Simulation summary

Task: estimate the DFT (PBEsol) result for LaAg2Al2 (I4/mmm) (remark: without LO-TO splitting).
Answer: top zone-centre optical mode 344 1/cm